O-site F dopant in amorphous InGaZnO (In/Ga/Zn = 1/1/4), at an O site originally bonded to Zn at 1.87 Å, Zn at 1.92 Å, Zn at 1.93 Å, In at 2.24 Å / HSE06 (relaxed in HSE06) (remark: a learned potential made the glass; not checked against measurements; one site in one model) / (+1/−1) transition level below the conduction band: -0.48 eV
substitutional Sb on the N site (Sb_N) in freestanding monolayer h-BN / rev-vdW-DF2 (remark: the conduction band edge is a weakly bound state; such values missed their lab check) / (+1/0) donor level below the conduction band: 4.89 eV / (0/−1) acceptor level below the conduction band: -0.14 eV
nitrogen incorporated in place of oxygen in an amorphous In-Ga-O network (In-to-Ga ratio of 1 to 5), at an O site originally bonded to Ga at 1.84 Å, Ga at 1.90 Å, Ga at 1.98 Å / HISS (remark: a learned potential made the glass; not checked against measurements, and a related check on crystals missed; a single hole may be bound too weakly; one site in one model) / (+1/0) donor level below the conduction band: 1.30 eV / (+1/0) donor level above the valence band: 2.89 eV
amorphous indium gallium zinc oxide (In:Ga:Zn = 10:1:1 in atomic ratio) with interstitial oxygen, at a site where it rests at charge 0 as a peroxide ion, with O bonded to In at 2.29 Å, In at 2.37 Å, and O bonded to Zn at 2.07 Å, In at 2.18 Å, In at 2.30 Å / HISS (remark: a learned potential made the glass; not checked against measurements, and a related check on crystals missed; one site in one model) / (0/−2) transition level below the conduction band: 1.09 eV / (0/−2) transition level above the valence band: 1.89 eV
amorphous InGaZnO4 containing an O_i defect, at a site where it rests at charge 0 as a peroxide ion, with O bonded to Ga at 2.04 Å, Zn at 2.16 Å, In at 2.27 Å, and O bonded to Ga at 2.06 Å, Ga at 2.15 Å, In at 2.42 Å / DFT-r2SCAN (remark: a learned potential made the glass; not checked against measurements, and a related check on crystals missed; a single hole may be bound too weakly; one site in one model) / (0/−1) acceptor level below the conduction band: 0.54 eV / (−1/−2) double acceptor level below the conduction band: 0.66 eV / (0/−1) acceptor level above the valence band: 0.89 eV / (−1/−2) double acceptor level above the valence band: 0.77 eV
V_O defect in amorphous Ga2O3, 180-atom sample no. 7 / HSE06 (relaxed in HSE06) (remark: a learned potential made the glass; not checked against measurements; the RPA puts such levels lower in energy; corrected for the glass's own relaxation) / thermodynamic (+2/0) level measured downwards from the conduction band minimum, with the site optimized separately for each charge state: 0.26 eV
fluorine incorporated in place of oxygen in an amorphous In-Ga-O network (In-to-Ga ratio of 2 to 1), at an O site originally bonded to Ga at 1.87 Å, Ga at 1.92 Å, In at 2.24 Å / DD-PBE0 (remark: a learned potential made the glass; not checked against measurements; one site in one model; may include the glass's own relaxation; includes a lasting rearrangement of the glass) / (+1/−1) transition level below the conduction band: -0.42 eV
+2 charge state of the peroxide created when holes self-trap in amorphous 2:1:3 In-Ga-Zn oxide, on atoms within a few Å of an O site at the top of the valence band, originally bonded to Zn at 1.88 Å, Zn at 1.91 Å, Zn at 1.93 Å, Zn at 1.99 Å / DFT-HSE06 (remark: a learned potential made the glass; not checked against measurements, and a related check on crystals missed; one site in one model) / (+2/0) transition level below the conduction band: 1.32 eV / (+2/0) transition level above the valence band: 0.79 eV
an interstitial O2 molecule in amorphous In-Ga-Zn oxide (In:Ga:Zn = 1:3:2), at a site beside a void where it rests at charge 0 as a triplet O2 molecule, with O bonded to no metal, and O bonded to no metal / HSE06 (relaxed in HSE06) (remark: a learned potential made the glass; not checked against measurements, and a related check on crystals missed; one site in one model) / (0/−2) transition level below the conduction band: 0.49 eV / (0/−1) acceptor level below the conduction band: 0.48 eV / (−1/−2) double acceptor level below the conduction band: 0.50 eV
V_O in amorphous In-Ga-Zn-O (In:Ga:Zn = 2:1:1 at. ratio), 171-atom sample no. 2 / DD-PBE0 (remark: a learned potential made the glass; not checked against measurements; corrected for the glass's own relaxation) / thermodynamic (+2/0) level measured downwards from the conduction band minimum, with the site optimized separately for each charge state: 0.01 eV
O interstitial in an amorphous In-Zn mixed oxide (In:Zn = 2:1 by moles of metal), at a site where it rests at charge 0 as a peroxide ion, with O bonded to In at 2.21 Å, In at 2.27 Å, In at 2.27 Å, and O bonded to In at 2.09 Å, In at 2.36 Å, In at 2.64 Å / HISS (remark: a learned potential made the glass; not checked against measurements, and a related check on crystals missed; one site in one model) / (0/−2) transition level below the conduction band: 1.11 eV / (0/−2) transition level above the valence band: 1.72 eV
amorphous indium gallium zinc oxide (In:Ga:Zn = 5:1:6 in atomic ratio) with interstitial hydrogen, mean over sites / DFT-r2SCAN (remark: a learned potential made the glass; not checked against measurements; the RPA puts such levels lower in energy) / thermodynamic transition level (+1/-1) below EC (only the hydride considered at q = -1): -1.20 eV
N on O's site in amorphous In-Ga-Zn oxide (In:Ga:Zn = 3:1:1), at an O site originally bonded to In at 2.03 Å, In at 2.06 Å, In at 2.09 Å / DD-PBE0 (remark: a learned potential made the glass; not checked against measurements, and a related check on crystals missed; a single hole may be bound too weakly; one site in one model) / (+1/0) donor level below the conduction band: 0.44 eV / (0/−1) acceptor level below the conduction band: 0.59 eV / (+1/0) donor level above the valence band: 2.46 eV / (0/−1) acceptor level above the valence band: 2.32 eV
O interstitial in an amorphous Ga-Zn mixed oxide (Ga:Zn = 1:1 by moles of metal), at a site where it rests at charge 0 as a peroxide ion, with O bonded to Ga at 1.88 Å, Zn at 1.99 Å, and O bonded to Zn at 1.98 Å, Zn at 1.98 Å / DFT-r2SCAN (remark: a learned potential made the glass; not checked against measurements, and a related check on crystals missed; a single hole may be bound too weakly; one site in one model) / (0/−1) acceptor level below the conduction band: 0.61 eV / (−1/−2) double acceptor level below the conduction band: 0.95 eV / (0/−1) acceptor level above the valence band: 0.72 eV / (−1/−2) double acceptor level above the valence band: 0.39 eV
amorphous indium gallium zinc oxide (In:Ga:Zn = 1:1:2 in atomic ratio) with interstitial oxygen, at a site where it rests at charge 0 as a peroxide ion, with O bonded to Zn at 2.01 Å, In at 2.17 Å, and O bonded to Zn at 1.97 Å, In at 2.29 Å / HISS (remark: a learned potential made the glass; not checked against measurements, and a related check on crystals missed; a single hole may be bound too weakly; one site in one model; includes a lasting rearrangement of the glass) / (0/−1) acceptor level below the conduction band: 0.72 eV / (−1/−2) double acceptor level below the conduction band: 1.69 eV / (0/−1) acceptor level above the valence band: 2.70 eV / (−1/−2) double acceptor level above the valence band: 1.73 eV
interstitial H in amorphous In-Ga-Zn oxide (In:Ga:Zn = 1:3:6), mean over samples / DFT-HSE06 (remark: a learned potential made the glass; not checked against measurements; the RPA puts such levels lower in energy; some of its traps are shallow in r2SCAN, and may ionise in a larger cell) / thermodynamic (+1/-1) level measured downwards from the conduction band minimum, with the site optimized separately for each charge state: -0.33 eV
nitrogen incorporated in place of oxygen in an amorphous In-Zn-O network (In-to-Zn ratio of 1 to 3), at an O site originally bonded to Zn at 1.99 Å, Zn at 2.02 Å, In at 2.13 Å, In at 2.30 Å / DD-PBE0 (remark: a learned potential made the glass; not checked against measurements, and a related check on crystals missed; one site in one model) / (+1/−1) transition level below the conduction band: 1.47 eV / (+1/−1) transition level above the valence band: 1.38 eV
nitrogen incorporated in place of oxygen in an amorphous In-Zn-O network (In-to-Zn ratio of 5 to 1), at an O site originally bonded to Zn at 2.04 Å, In at 2.27 Å, In at 2.32 Å, In at 2.43 Å, In at 2.53 Å / DD-PBE0 (remark: a learned potential made the glass; not checked against measurements, and a related check on crystals missed; a single hole may be bound too weakly; one site in one model) / (+1/0) donor level below the conduction band: 0.46 eV / (0/−1) acceptor level below the conduction band: 0.71 eV / (+1/0) donor level above the valence band: 2.06 eV / (0/−1) acceptor level above the valence band: 1.81 eV
N on O's site in amorphous In-Ga-Zn oxide (In:Ga:Zn = 1:2:1), at an O site originally bonded to Ga at 1.84 Å, Zn at 1.92 Å, In at 2.10 Å / DFT-HSE06 (remark: a learned potential made the glass; not checked against measurements, and a related check on crystals missed; a single hole may be bound too weakly; one site in one model; includes a lasting rearrangement of the glass) / (0/−1) acceptor level below the conduction band: 0.55 eV / (0/−1) acceptor level above the valence band: 2.26 eV
fluorine incorporated in place of oxygen in an amorphous In-Ga-O network (In-to-Ga ratio of 3 to 1), at an O site originally bonded to In at 2.15 Å, In at 2.16 Å, In at 2.17 Å, In at 2.21 Å / DFT-HSE06 (remark: a learned potential made the glass; not checked against measurements; one site in one model; in a larger cell the conduction band may take its electrons) / (+1/−1) transition level below the conduction band: -0.75 eV
H interstitial in an amorphous Ga-Zn mixed oxide (Ga:Zn = 1:5 by moles of metal), 150-atom sample no. 2 / HSE06 (relaxed in HSE06) (remark: a learned potential made the glass; not checked against measurements; the RPA puts such levels lower in energy) / position of the (+1/-1) defect level below the bottom of the conduction band (energetically most favourable site for each charge, hydride centres only at -1): -0.34 eV / thermodynamic (+1/-1) level measured downwards from the conduction band minimum, with the site optimized separately for each charge state: -0.34 eV
interstitial O in amorphous In-Ga-Zn oxide (In:Ga:Zn = 3:2:1), at a site where it rests at charge 0 as a peroxide ion, with O bonded to Ga at 1.91 Å, In at 2.16 Å, and O bonded to Zn at 1.98 Å, Ga at 2.01 Å / DD-PBE0 (remark: a learned potential made the glass; not checked against measurements, and a related check on crystals missed; a single hole may be bound too weakly; one site in one model) / (0/−1) acceptor level below the conduction band: 0.70 eV / (−1/−2) double acceptor level below the conduction band: 1.78 eV / (0/−1) acceptor level above the valence band: 2.63 eV / (−1/−2) double acceptor level above the valence band: 1.54 eV
O interstitial in an amorphous In-Zn mixed oxide (In:Zn = 1:1 by moles of metal), at a site where it rests at charge 0 as a peroxide ion, with O bonded to In at 2.19 Å, In at 2.23 Å, In at 2.30 Å, and O bonded to Zn at 1.99 Å, In at 2.27 Å / DFT-r2SCAN (remark: a learned potential made the glass; not checked against measurements, and a related check on crystals missed; the RPA puts such levels lower in energy; one site in one model; includes a lasting rearrangement of the glass) / (0/−2) transition level below the conduction band: 0.60 eV
O-site N dopant in amorphous InGaZnO (In/Ga/Zn = 1/4/1), at an O site originally bonded to Ga at 1.80 Å, Ga at 1.81 Å, Ga at 2.03 Å / HISS (remark: a learned potential made the glass; not checked against measurements, and a related check on crystals missed; a single hole may be bound too weakly; one site in one model; includes a lasting rearrangement of the glass) / (+1/0) donor level below the conduction band: 1.02 eV / (+1/0) donor level above the valence band: 2.73 eV